Relaxed structures from a DFT study of interstitial H in amorphous In-Al-Zn oxide (In:Al:Zn = 3:1:2)

They can include metastable forms and reference structures, such as a clean host or a free molecule. Learned potentials proposed many of the starting structures, and made any amorphous part.

A periodic cell (Al11HIn33O88Zn22, charge +1), relaxed in r2SCAN:
155
Lattice="12.5392 0 0 0 12.5392 0 0 0 12.5392" pbc="T T T"
O 0.644 3.586 0.172
Zn 9.793 0.465 0.261
O 4.2 3.94 0.42
O 10.127 4.194 0.399
Zn 4.248 0.257 0.759
O 6.01 1.035 0.782
O 11.671 0.889 0.853
Zn 12.448 11.495 0.924
O 12.377 6.125 1.048
O 8.026 10.121 0.958
Zn 0.809 7.857 1.081
O 2.782 1.408 1.187
In 10.367 6.934 1.217
Zn 6.964 11.872 1.185
O 8.32 7.332 1.347
Zn 6.457 2.826 1.516
O 6.303 5.075 1.498
O 4.479 8.275 1.632
In 6.494 8.936 1.676
O 8.717 0.108 1.807
O 11.295 8.73 1.816
O 1.658 10.527 1.796
In 9.846 10.421 1.876
Al 9.808 3.832 2.065
In 0.431 4.388 2.163
In 4.348 4.809 2.343
O 8.392 2.833 2.387
Zn 2.868 8.957 2.437
O 5.94 10.844 2.522
O 11.322 3.224 2.705
O 11.529 11.542 2.7
O 9.705 5.481 2.778
O 2.363 4.071 2.854
In 7.561 6.024 2.859
In 11.654 1.202 2.956
O 1.37 7.792 2.996
Zn 1.872 11.914 2.975
Al 8.48 1.223 3.133
In 3.092 2.046 3.186
O 5.112 2.963 3.193
O 3.693 12.454 3.541
O 6.923 7.959 3.588
O 1.047 0.94 3.686
Zn 12.221 8.714 3.658
O 4.041 6.232 3.764
Al 4.782 11.074 3.752
O 9.142 10.556 3.894
O 0.117 5.321 4.122
O 3.846 9.586 4.107
O 7.131 1.034 4.239
O 9.909 0.965 4.152
Zn 10.858 6.032 4.243
Zn 5.037 7.776 4.289
In 2.055 6.162 4.402
O 7.341 4.827 4.507
Zn 10.731 11.432 4.528
O 10.64 7.895 4.618
In 8.66 8.747 4.787
In 6.456 2.987 4.917
O 0.314 9.952 5.035
Zn 7.501 11.795 5.09
O 2.973 2.033 5.336
O 5.386 11.433 5.399
In 2.302 9.667 5.609
O 11.865 2.258 5.653
In 0.73 0.701 5.849
O 2.365 7.616 5.813
Zn 8.658 4.897 5.898
In 3.965 0.3 5.962
In 12.46 4.199 6.005
O 1.999 4.593 6.034
O 7.479 9.988 5.984
O 10.583 5.292 6.111
O 8.444 7.063 6.099
O 2.209 11.777 6.138
O 4.975 3.959 6.246
O 5.484 7.745 6.229
O 11.451 12.119 6.161
In 9.922 1.384 6.273
O 8.231 2.974 6.394
Al 3.274 3.448 6.354
O 8.48 12.404 6.737
In 10.469 7.337 6.942
In 5.641 9.868 6.922
Al 6.981 7.276 7.041
O 9.992 9.459 6.955
In 11.953 10.162 6.971
Zn 3.657 7.279 7.116
O 5.282 1.161 7.299
O 3.653 9.5 7.338
O 12.355 8.064 7.417
Zn 6.915 0.315 7.836
Al 5.389 4.771 7.793
O 6.902 5.672 7.756
In 8.471 10.458 7.926
O 3.198 2.682 7.986
O 0.731 1.082 8.077
O 12.32 3.921 8.112
H 12.298 1.123 8.216
O 4.025 5.781 8.225
O 10.361 1.798 8.343
Zn 7.732 2.956 8.288
O 7.122 8.517 8.285
O 6.336 11.105 8.52
Al 4.726 2.073 8.723
Al 10.811 3.426 8.894
O 5.839 3.451 8.873
O 9.822 6.895 8.902
O 0.208 10.583 8.873
In 1.421 3 9.062
Al 3.305 9.568 9.061
O 9.149 4.041 9.224
Zn 8.252 5.824 9.173
O 7.849 1.257 9.26
O 2.451 8.061 9.254
In 0.408 8.082 9.376
O 3.038 11.253 9.474
O 9.419 11.447 9.562
Al 9.636 0.742 9.69
In 1.255 12.236 9.765
In 2.814 6.016 9.979
Zn 6.583 8.691 10.115
O 4.695 9.312 10.135
O 4.934 1.102 10.184
O 11.42 0.454 10.298
O 0.714 6.208 10.299
O 2.623 4.002 10.402
Al 10.031 7.758 10.407
In 5.012 11.476 10.419
O 11.407 8.797 10.517
O 11.38 3.498 10.565
In 11.305 10.86 10.55
O 1.506 1.591 10.737
O 8.59 8.69 10.779
O 7.571 5.633 10.998
In 6.856 1.265 11.232
O 9.199 1.555 11.334
O 4.39 6.36 11.251
In 8.898 3.805 11.38
O 6.892 11.705 11.464
Zn 8.426 10.489 11.568
In 12.148 1.897 11.691
In 12.045 5.205 11.657
O 10.325 6.555 11.663
O 0.647 11.289 11.658
In 5.734 4.925 11.893
O 6.974 3.202 12
Zn 7.839 7.235 12.046
In 4.182 8.256 12.088
O 6.273 8.389 12.073
In 2.61 2.886 12.199
O 2.097 8.504 12.345
O 4.016 11.214 12.293
Zn 2.253 10.48 12.401
O 10.27 11.102 12.389

A periodic cell (Al11HIn33O88Zn22, charge +1), relaxed in HSE06:
155
Lattice="12.5392 0 0 0 12.5392 0 0 0 12.5392" pbc="T T T"
O 0.64 3.588 0.159
Zn 9.807 0.445 0.258
O 4.176 3.994 0.409
O 10.065 4.263 0.419
Zn 4.244 0.278 0.753
O 11.687 0.892 0.832
O 6.017 1.035 0.777
Zn 12.466 11.51 0.905
O 12.379 6.095 1.044
O 8.039 10.124 0.968
Zn 0.75 7.871 1.113
O 2.799 1.453 1.174
In 10.367 6.872 1.199
Zn 6.981 11.883 1.213
O 8.346 7.309 1.344
Zn 6.467 2.821 1.517
O 6.291 5.08 1.511
O 4.506 8.288 1.648
In 6.504 8.951 1.68
O 8.72 0.132 1.809
O 11.304 8.671 1.809
O 1.633 10.556 1.799
In 9.882 10.362 1.851
Al 9.806 3.839 2.076
In 0.434 4.377 2.161
In 4.337 4.796 2.346
O 8.395 2.842 2.4
Zn 2.853 8.948 2.409
O 5.939 10.846 2.533
O 11.327 3.206 2.669
O 11.515 11.543 2.678
O 2.356 4.044 2.833
O 9.714 5.477 2.808
In 7.57 6.02 2.848
In 11.65 1.189 2.926
O 1.362 7.79 3.016
Zn 1.852 11.888 3.045
Al 8.491 1.233 3.138
In 3.094 2.04 3.177
O 5.114 2.966 3.185
O 3.685 12.451 3.527
O 6.933 7.947 3.568
O 1.016 0.934 3.708
O 4.01 6.222 3.75
Zn 12.221 8.703 3.694
Al 4.763 11.067 3.746
O 9.173 10.489 3.842
O 0.128 5.295 4.131
O 3.82 9.589 4.098
O 9.922 0.973 4.153
O 7.138 1.062 4.239
Zn 10.879 6.032 4.263
Zn 5.034 7.764 4.252
In 2.041 6.168 4.414
O 7.354 4.831 4.497
Zn 10.677 11.461 4.502
O 10.64 7.892 4.647
In 8.651 8.743 4.787
In 6.46 3.009 4.899
O 0.34 9.942 5.065
Zn 7.436 11.837 5.123
O 3.014 2.039 5.311
O 5.362 11.425 5.397
In 2.316 9.654 5.624
O 11.857 2.258 5.704
O 2.367 7.607 5.824
In 0.69 0.675 5.854
Zn 8.67 4.892 5.895
In 3.953 0.301 5.956
In 12.459 4.191 6.033
O 1.993 4.575 6.038
O 7.484 10.009 5.968
O 10.597 5.299 6.128
O 8.443 7.07 6.098
O 2.206 11.785 6.108
O 11.428 12.106 6.142
O 4.981 3.961 6.235
O 5.498 7.745 6.2
In 9.917 1.391 6.285
Al 3.282 3.443 6.34
O 8.24 2.974 6.389
O 8.466 12.423 6.739
In 10.457 7.346 6.947
In 5.659 9.856 6.922
Al 6.98 7.269 7.035
O 9.987 9.465 6.973
In 11.941 10.163 6.966
Zn 3.695 7.273 7.093
O 5.27 1.137 7.294
O 3.675 9.481 7.346
O 12.336 8.07 7.422
Al 5.39 4.765 7.786
O 6.9 5.67 7.755
Zn 6.903 0.309 7.873
In 8.477 10.482 7.909
O 3.208 2.682 7.975
O 0.736 1.072 8.076
O 12.325 3.901 8.145
H 12.31 1.121 8.23
O 4.033 5.781 8.221
Zn 7.747 2.959 8.287
O 7.098 8.512 8.27
O 10.346 1.801 8.354
O 6.355 11.083 8.513
Al 4.736 2.064 8.707
O 5.843 3.441 8.849
O 0.19 10.635 8.845
Al 10.811 3.416 8.923
O 9.805 6.903 8.897
In 1.442 2.985 9.05
Al 3.32 9.563 9.068
O 9.15 4.038 9.247
Zn 8.247 5.819 9.188
O 7.844 1.265 9.271
O 2.442 8.08 9.293
In 0.406 8.057 9.359
O 3.05 11.251 9.455
O 9.418 11.456 9.55
Al 9.623 0.749 9.704
In 1.278 12.228 9.756
In 2.833 6.014 9.971
Zn 6.577 8.699 10.109
O 4.951 1.093 10.165
O 4.693 9.32 10.159
O 11.394 0.47 10.318
O 0.738 6.21 10.295
O 2.607 4.007 10.394
Al 10.036 7.772 10.392
In 5.005 11.478 10.432
O 11.406 8.818 10.457
In 11.308 10.877 10.525
O 11.353 3.505 10.601
O 1.506 1.591 10.72
O 8.588 8.689 10.774
O 7.572 5.636 11.017
In 6.852 1.263 11.238
O 4.4 6.363 11.242
O 9.174 1.554 11.351
In 8.887 3.794 11.394
O 6.886 11.706 11.453
In 12.069 5.214 11.64
O 10.377 6.581 11.643
Zn 8.423 10.491 11.574
O 0.655 11.284 11.626
In 12.165 1.898 11.676
In 5.741 4.94 11.917
O 6.958 3.205 11.99
Zn 7.847 7.252 12.047
In 4.194 8.233 12.111
O 6.275 8.394 12.084
In 2.603 2.921 12.199
O 3.998 11.245 12.281
O 2.136 8.504 12.447
Zn 2.251 10.478 12.413
O 10.281 11.082 12.379

A periodic cell (Al11HIn33O88Zn22, charge -1), relaxed in r2SCAN:
155
Lattice="12.5392 0 0 0 12.5392 0 0 0 12.5392" pbc="T T T"
O 0.643 3.6 0.125
Zn 9.791 0.497 0.276
O 4.113 4.118 0.351
O 9.931 4.465 0.47
O 5.954 1.007 0.86
O 11.646 0.972 0.852
Zn 4.116 0.208 0.99
O 12.377 6.084 1.033
O 7.961 10.178 0.955
Zn 0.05 11.668 0.979
In 10.3 6.781 1.11
Zn 0.685 7.896 1.09
O 2.748 1.584 1.188
O 8.284 7.338 1.279
Zn 6.938 11.909 1.355
Zn 6.421 2.819 1.547
O 6.253 5.129 1.522
O 4.432 8.428 1.505
In 6.441 9.004 1.682
O 8.711 0.14 1.823
O 11.275 8.607 1.752
In 9.885 10.354 1.781
O 1.634 10.605 1.861
Al 9.724 3.88 2.095
In 0.419 4.354 2.138
In 4.299 4.79 2.325
O 8.327 2.856 2.396
Zn 2.821 8.999 2.391
O 11.264 3.248 2.632
O 11.538 11.59 2.616
O 9.633 5.505 2.848
O 6.029 10.848 2.767
O 2.328 4.093 2.936
In 7.516 6.076 2.862
In 11.599 1.224 2.983
O 1.35 7.796 2.997
Al 8.463 1.246 3.143
O 3.72 12.417 3.063
O 5.068 2.97 3.176
In 3.058 1.978 3.271
Zn 1.828 11.796 3.337
O 6.869 7.987 3.562
Zn 12.136 8.538 3.648
O 1.005 1.003 3.69
O 4.022 6.289 3.681
O 9.386 10.394 3.797
Al 4.694 11.162 3.834
O 0.079 5.284 4.139
O 3.803 9.595 4.082
O 7.076 1.061 4.201
O 9.872 1.09 4.152
Zn 10.809 5.954 4.289
Zn 4.987 7.821 4.295
In 2.058 6.059 4.36
O 7.315 4.863 4.51
Zn 11.022 11.162 4.452
O 10.62 7.812 4.676
In 8.627 8.804 4.795
In 6.454 2.997 4.881
O 0.096 9.872 5.027
Zn 7.212 11.951 5.204
O 3.014 1.85 5.454
In 2.151 9.53 5.504
O 5.116 11.592 5.521
O 2.114 11.678 5.554
O 11.826 2.302 5.689
O 2.291 7.512 5.787
In 0.71 0.775 5.874
Zn 8.599 4.931 5.947
O 7.363 10.096 5.879
O 2.014 4.484 6.002
O 11.428 12.16 6.047
In 12.453 4.211 6.06
O 8.397 7.136 6.072
O 5.011 3.916 6.171
O 10.562 5.301 6.195
O 5.418 7.771 6.23
In 9.925 1.338 6.266
Al 3.324 3.358 6.333
O 8.207 2.981 6.366
In 3.604 0.08 6.771
O 8.399 12.443 6.758
In 10.484 7.393 6.917
O 9.886 9.495 6.869
In 5.55 9.896 6.871
Al 6.931 7.296 7.014
In 11.829 10.256 7.056
Zn 3.555 7.283 7.177
O 3.53 9.606 7.187
O 5.246 1.164 7.458
O 12.334 8.232 7.497
Al 5.453 4.732 7.706
O 6.954 5.665 7.667
Zn 6.875 0.329 7.919
O 1.4 0.865 7.888
In 8.414 10.497 7.905
O 3.347 2.847 8.038
O 4.089 5.695 8.12
O 12.335 3.819 8.169
Zn 7.807 2.945 8.273
O 7.049 8.521 8.269
O 10.191 1.84 8.35
O 6.355 11.055 8.505
H 11.982 11.219 8.571
Al 4.8 2.177 8.831
O 9.782 6.982 8.849
O 3.453 11.673 8.843
In 1.471 2.788 8.933
Al 10.79 3.399 8.932
O 5.944 3.516 8.873
Al 3.132 9.677 8.923
O 2.679 7.859 8.959
O 9.145 4.103 9.228
Zn 8.247 5.878 9.163
O 7.759 1.294 9.336
In 0.612 8.165 9.419
O 1.484 10.114 9.383
O 9.332 11.495 9.572
Al 9.526 0.789 9.723
In 1.524 12.188 9.693
In 2.9 5.913 9.856
Zn 6.428 8.842 10.031
O 4.473 9.486 10.114
O 11.268 0.562 10.346
O 4.886 1.291 10.345
O 0.829 6.295 10.295
Al 10.088 7.875 10.326
O 11.421 8.987 10.255
O 2.471 3.967 10.355
In 4.962 11.611 10.386
O 11.263 3.541 10.645
In 11.285 11.009 10.573
O 1.5 1.524 10.687
O 8.624 8.751 10.761
O 7.587 5.704 11.001
O 4.428 6.414 11.155
In 6.808 1.307 11.356
O 9.091 1.611 11.402
In 8.88 3.851 11.383
O 6.805 11.736 11.425
O 10.511 6.673 11.544
Zn 8.341 10.545 11.531
In 12.161 5.25 11.577
In 12.185 1.907 11.662
O 0.6 11.438 11.654
In 5.756 5.019 11.929
O 6.209 8.527 11.949
Zn 7.793 7.389 11.965
In 4.1 8.299 11.975
In 2.64 2.892 12.138
O 6.943 3.269 12.075
O 3.782 11.445 12.146
O 2.005 8.534 12.344
Zn 2.156 10.485 12.41
O 10.175 11.128 12.354

A periodic cell (Al11HIn33O88Zn22, charge -1), relaxed in HSE06:
155
Lattice="12.5392 0 0 0 12.5392 0 0 0 12.5392" pbc="T T T"
O 0.643 3.599 0.122
Zn 9.793 0.489 0.275
O 4.103 4.128 0.355
O 9.907 4.466 0.456
O 11.654 0.973 0.837
O 5.967 0.978 0.851
Zn 4.109 0.216 0.978
O 12.373 6.063 1.026
O 7.951 10.198 0.993
Zn 0.058 11.676 0.975
In 10.306 6.77 1.094
Zn 0.679 7.873 1.1
O 2.764 1.607 1.189
O 8.303 7.332 1.274
Zn 6.421 2.793 1.544
O 6.236 5.156 1.522
O 4.453 8.458 1.51
Zn 6.958 11.93 1.455
O 11.269 8.59 1.75
In 6.443 9.016 1.702
O 8.724 0.176 1.844
In 9.899 10.326 1.774
O 1.63 10.639 1.854
Al 9.735 3.887 2.082
In 0.424 4.35 2.134
In 4.295 4.781 2.326
O 8.335 2.877 2.391
Zn 2.812 9.011 2.371
O 11.273 3.241 2.603
O 11.519 11.595 2.603
O 9.651 5.507 2.837
In 7.532 6.071 2.84
O 6.029 10.846 2.813
O 2.325 4.08 2.923
In 11.598 1.22 2.961
O 1.345 7.797 2.999
O 3.722 12.425 3.068
Al 8.485 1.283 3.158
O 5.074 2.976 3.167
In 3.058 1.983 3.271
Zn 1.833 11.809 3.347
O 6.877 7.97 3.55
O 0.985 1.004 3.704
O 3.997 6.282 3.664
Zn 12.137 8.535 3.663
O 9.409 10.346 3.779
Al 4.674 11.162 3.846
O 0.091 5.269 4.142
O 3.779 9.602 4.079
O 7.091 1.095 4.201
O 9.894 1.126 4.157
Zn 10.823 5.952 4.291
Zn 4.989 7.798 4.287
In 2.051 6.064 4.366
Zn 11.019 11.16 4.442
O 7.332 4.866 4.488
O 10.622 7.805 4.694
In 8.624 8.798 4.803
In 6.458 3.021 4.873
O 0.11 9.873 5.043
Zn 7.183 11.969 5.205
O 3.03 1.858 5.44
In 2.16 9.532 5.513
O 5.105 11.587 5.528
O 2.114 11.683 5.565
O 11.831 2.299 5.736
O 2.295 7.517 5.78
In 0.688 0.759 5.883
Zn 8.603 4.932 5.943
O 7.363 10.097 5.869
O 2.011 4.479 6
O 11.415 12.153 6.042
In 12.456 4.205 6.073
O 8.395 7.138 6.078
O 5.012 3.92 6.165
O 10.576 5.306 6.196
O 5.424 7.772 6.222
In 9.924 1.339 6.272
Al 3.325 3.358 6.328
O 8.208 2.992 6.364
O 8.383 12.459 6.744
In 3.596 0.089 6.766
In 10.475 7.39 6.924
O 9.881 9.495 6.874
In 5.555 9.888 6.863
Al 6.929 7.295 7.018
In 11.816 10.247 7.051
Zn 3.553 7.283 7.18
O 3.538 9.598 7.192
O 5.234 1.153 7.454
O 12.316 8.23 7.501
Al 5.449 4.731 7.704
O 6.949 5.666 7.672
Zn 6.864 0.321 7.94
O 1.411 0.866 7.879
In 8.415 10.518 7.878
O 3.349 2.851 8.034
O 4.09 5.693 8.128
O 12.342 3.809 8.181
Zn 7.819 2.951 8.274
O 7.039 8.514 8.268
O 10.189 1.844 8.352
O 6.361 11.037 8.477
H 12.041 11.223 8.543
Al 4.804 2.174 8.818
O 3.445 11.67 8.838
In 1.481 2.783 8.933
Al 10.799 3.389 8.949
O 5.946 3.51 8.856
O 9.776 6.985 8.853
Al 3.135 9.669 8.927
O 2.676 7.854 8.958
Zn 8.246 5.872 9.177
O 7.76 1.298 9.332
O 9.155 4.096 9.258
In 0.61 8.165 9.403
O 1.499 10.103 9.408
O 9.354 11.502 9.526
Al 9.52 0.788 9.719
In 1.517 12.179 9.674
In 2.906 5.914 9.863
Zn 6.413 8.859 10.022
O 4.464 9.488 10.127
O 11.421 8.998 10.235
O 4.9 1.284 10.326
O 0.845 6.318 10.314
Al 10.095 7.88 10.324
O 11.249 0.559 10.36
O 2.462 3.969 10.355
In 4.935 11.615 10.386
In 11.26 11.01 10.577
O 1.492 1.517 10.671
O 11.287 3.537 10.652
O 8.636 8.746 10.777
O 7.572 5.689 11.014
O 4.418 6.407 11.176
In 6.805 1.286 11.348
O 9.072 1.606 11.404
In 8.851 3.832 11.393
O 6.797 11.726 11.351
O 10.539 6.682 11.538
In 12.192 1.901 11.65
In 12.172 5.249 11.564
Zn 8.306 10.524 11.566
O 0.579 11.434 11.634
In 5.749 5.015 11.946
O 6.216 8.534 11.947
Zn 7.789 7.386 11.965
In 4.119 8.29 11.992
In 2.627 2.915 12.146
O 6.917 3.253 12.072
O 3.761 11.463 12.13
O 2.047 8.536 12.41
Zn 2.141 10.487 12.392
O 10.149 11.115 12.353

A periodic cell (Al11HIn33O88Zn22, charge +1), relaxed in r2SCAN:
155
Lattice="12.5392 0 0 0 12.5392 0 0 0 12.5392" pbc="T T T"
O 0.664 3.665 0.173
Zn 9.772 0.53 0.266
O 4.215 3.947 0.407
O 10.14 4.18 0.375
Zn 4.194 0.277 0.783
O 11.656 0.938 0.846
O 5.973 1.05 0.784
O 8.039 10.159 0.925
Zn 12.494 11.574 0.92
O 12.361 6.17 1.035
Zn 0.787 7.908 1.071
O 2.752 1.461 1.187
In 10.369 6.987 1.221
Zn 6.951 11.898 1.175
O 8.328 7.374 1.347
Zn 6.433 2.842 1.521
O 6.289 5.13 1.487
O 4.475 8.329 1.621
In 6.505 8.962 1.65
O 8.706 0.131 1.799
O 11.303 8.788 1.79
In 9.858 10.483 1.844
O 1.648 10.609 1.802
Al 9.81 3.85 2.048
In 0.427 4.442 2.16
In 4.339 4.826 2.332
O 8.393 2.852 2.367
Zn 2.854 9.003 2.409
O 5.954 10.862 2.522
O 11.328 3.251 2.692
O 9.707 5.503 2.748
O 11.536 11.6 2.68
In 7.56 6.052 2.846
O 2.355 4.106 2.854
In 11.68 1.246 3.007
O 1.363 7.829 2.984
Al 8.481 1.249 3.128
Zn 1.806 11.891 3.128
In 3.061 2.058 3.189
O 5.113 2.986 3.171
O 3.681 12.465 3.514
O 6.921 7.989 3.565
Zn 12.211 8.731 3.648
O 4.034 6.262 3.742
Al 4.775 11.095 3.737
O 1.036 0.959 3.796
O 9.166 10.577 3.868
O 9.905 0.988 4.148
O 0.102 5.35 4.117
O 3.836 9.606 4.093
O 7.128 1.058 4.227
Zn 10.839 6.045 4.236
Zn 5.03 7.81 4.245
In 2.049 6.178 4.382
O 7.355 4.844 4.482
Zn 10.757 11.446 4.514
O 10.633 7.916 4.595
In 8.655 8.772 4.754
In 6.445 3.015 4.901
O 0.296 9.98 5.016
Zn 7.496 11.823 5.075
O 3.044 2.086 5.315
O 5.375 11.456 5.388
In 2.291 9.668 5.601
O 11.83 2.283 5.664
O 2.346 7.623 5.803
In 3.938 0.319 5.945
Zn 8.652 4.914 5.889
In 0.683 0.733 6.048
In 12.453 4.22 6.009
O 1.994 4.62 6.009
O 7.484 10.017 5.956
O 10.574 5.32 6.102
O 8.447 7.09 6.073
O 2.198 11.77 6.085
O 4.997 4.019 6.222
O 5.498 7.759 6.186
O 11.409 12.126 6.177
In 9.911 1.399 6.275
Al 3.295 3.501 6.333
O 8.213 2.994 6.381
O 8.457 12.428 6.746
In 10.463 7.36 6.931
In 5.642 9.882 6.887
Al 6.985 7.293 7.014
O 9.988 9.476 6.973
In 11.946 10.185 6.967
Zn 3.681 7.28 7.063
O 5.247 1.18 7.292
O 3.668 9.462 7.323
O 12.353 8.095 7.404
O 6.912 5.692 7.738
Zn 6.867 0.325 7.795
Al 5.394 4.797 7.787
In 8.457 10.474 7.914
O 3.241 2.793 7.974
O 0.869 1.055 8.149
O 12.292 3.928 8.104
O 4.043 5.822 8.216
Zn 7.724 2.99 8.271
O 7.123 8.53 8.262
O 10.225 1.832 8.359
O 6.337 11.109 8.502
Al 4.719 2.112 8.713
Al 10.792 3.435 8.888
O 5.845 3.482 8.871
O 9.823 6.919 8.895
O 0.205 10.626 8.873
In 1.405 2.918 9.007
Al 3.357 9.524 9.05
O 9.134 4.073 9.229
Zn 8.249 5.853 9.162
H 11.769 0.822 9.305
O 7.727 1.284 9.262
O 2.448 8.066 9.28
In 0.408 8.103 9.363
O 3.119 11.215 9.429
O 9.417 11.491 9.556
Al 9.451 0.783 9.659
In 1.402 12.25 9.698
In 2.789 5.998 9.944
Zn 6.601 8.679 10.107
O 4.727 9.294 10.144
O 11.396 0.568 10.181
O 4.874 1.13 10.18
O 0.692 6.242 10.294
O 2.546 3.997 10.366
Al 10.027 7.787 10.396
In 5.031 11.48 10.409
O 11.409 8.817 10.512
In 11.332 10.877 10.52
O 11.368 3.506 10.563
O 1.488 1.58 10.8
O 8.588 8.73 10.758
O 7.564 5.658 10.988
In 6.767 1.31 11.25
O 9.168 1.563 11.309
O 4.336 6.356 11.257
In 8.882 3.826 11.372
O 6.889 11.744 11.45
Zn 8.436 10.538 11.539
In 12.026 5.243 11.64
O 0.638 11.365 11.61
O 10.295 6.588 11.665
In 12.188 1.998 11.752
In 5.731 4.971 11.896
O 6.965 3.233 12.016
Zn 7.867 7.25 12.042
In 4.172 8.257 12.081
O 6.274 8.362 12.075
In 2.623 2.915 12.172
O 10.277 11.186 12.329
O 4 11.258 12.27
O 2.093 8.567 12.363
Zn 2.237 10.532 12.398

A periodic cell (Al11HIn33O88Zn22, charge +1), relaxed in HSE06:
155
Lattice="12.5392 0 0 0 12.5392 0 0 0 12.5392" pbc="T T T"
O 0.664 3.665 0.165
Zn 9.785 0.507 0.267
O 4.188 4.001 0.396
O 10.09 4.234 0.385
Zn 4.193 0.288 0.79
O 11.67 0.939 0.821
O 5.982 1.046 0.78
O 8.049 10.162 0.939
Zn 12.519 11.587 0.911
O 12.361 6.14 1.034
Zn 0.74 7.909 1.102
O 2.771 1.501 1.174
In 10.37 6.936 1.203
Zn 6.967 11.908 1.21
O 8.349 7.352 1.34
Zn 6.446 2.835 1.524
O 6.279 5.132 1.5
O 4.505 8.335 1.638
In 6.516 8.976 1.656
O 8.711 0.15 1.805
O 11.312 8.735 1.781
In 9.893 10.432 1.819
O 1.636 10.645 1.81
Al 9.813 3.856 2.052
In 0.432 4.429 2.16
In 4.329 4.814 2.335
O 8.401 2.859 2.375
Zn 2.841 8.998 2.379
O 5.95 10.863 2.535
O 11.335 3.234 2.657
O 11.525 11.604 2.66
O 2.35 4.082 2.837
O 9.717 5.5 2.768
In 7.57 6.048 2.833
In 11.677 1.233 2.974
O 1.358 7.826 3.002
Al 8.494 1.26 3.133
In 3.06 2.055 3.18
O 5.117 2.991 3.162
Zn 1.792 11.872 3.198
O 6.933 7.976 3.547
O 3.676 12.467 3.493
O 4.006 6.251 3.728
Zn 12.21 8.72 3.681
Al 4.754 11.091 3.733
O 1.007 0.964 3.813
O 9.207 10.502 3.815
O 0.115 5.326 4.124
O 3.813 9.609 4.084
O 9.917 0.994 4.15
O 7.136 1.091 4.227
Zn 10.86 6.045 4.249
Zn 5.027 7.798 4.211
In 2.038 6.184 4.394
O 7.37 4.848 4.47
Zn 10.702 11.478 4.491
O 10.631 7.909 4.622
In 8.645 8.77 4.755
In 6.448 3.041 4.883
O 0.321 9.964 5.046
Zn 7.414 11.877 5.119
O 3.086 2.092 5.291
O 5.347 11.452 5.389
In 2.304 9.654 5.611
O 11.816 2.288 5.715
O 2.352 7.615 5.815
In 3.922 0.322 5.946
Zn 8.664 4.91 5.885
O 7.486 10.043 5.939
In 0.648 0.715 6.05
In 12.45 4.214 6.034
O 1.988 4.602 6.009
O 2.192 11.774 6.032
O 10.586 5.327 6.114
O 8.441 7.098 6.072
O 5.003 4.023 6.211
O 5.507 7.763 6.163
O 11.389 12.116 6.16
In 9.903 1.409 6.285
Al 3.303 3.498 6.32
O 8.222 2.997 6.378
O 8.439 12.452 6.751
In 10.447 7.367 6.932
In 5.657 9.87 6.89
Al 6.981 7.287 7.01
O 9.98 9.48 6.986
In 11.931 10.182 6.959
Zn 3.71 7.28 7.052
O 5.231 1.155 7.295
O 3.685 9.457 7.334
O 12.331 8.095 7.407
O 6.909 5.692 7.739
Zn 6.85 0.319 7.843
Al 5.394 4.791 7.781
In 8.463 10.502 7.894
O 3.256 2.804 7.964
O 0.916 1.054 8.127
O 12.298 3.913 8.133
O 4.05 5.822 8.216
O 7.098 8.528 8.247
Zn 7.737 2.993 8.272
O 10.223 1.831 8.372
O 6.352 11.087 8.498
Al 4.726 2.108 8.701
O 5.85 3.473 8.849
O 0.177 10.676 8.842
Al 10.795 3.425 8.915
O 9.807 6.923 8.888
In 1.427 2.909 8.996
Al 3.358 9.525 9.059
Zn 8.244 5.844 9.178
H 11.736 0.83 9.315
O 7.727 1.294 9.275
O 9.139 4.066 9.253
In 0.403 8.06 9.34
O 2.437 8.081 9.307
O 3.114 11.215 9.425
O 9.421 11.5 9.544
Al 9.444 0.786 9.672
In 1.398 12.249 9.68
In 2.812 5.996 9.946
Zn 6.592 8.698 10.098
O 11.39 0.576 10.193
O 4.891 1.124 10.164
O 4.716 9.305 10.166
O 0.719 6.236 10.298
O 2.545 4 10.357
Al 10.03 7.795 10.381
In 5.012 11.483 10.426
O 11.412 8.826 10.453
In 11.334 10.88 10.502
O 11.355 3.508 10.592
O 1.492 1.584 10.782
O 8.588 8.725 10.754
O 7.563 5.656 11.008
O 4.355 6.365 11.248
In 6.763 1.302 11.255
O 9.155 1.557 11.322
In 8.869 3.81 11.384
O 6.879 11.743 11.433
Zn 8.426 10.536 11.548
In 12.043 5.245 11.631
O 10.342 6.608 11.647
O 0.641 11.356 11.583
In 12.211 1.997 11.74
In 5.738 4.981 11.919
O 6.95 3.23 12.006
Zn 7.867 7.267 12.039
In 4.188 8.242 12.105
O 6.278 8.38 12.083
In 2.619 2.943 12.169
O 10.28 11.163 12.316
O 3.984 11.281 12.267
Zn 2.233 10.529 12.405
O 2.135 8.564 12.467
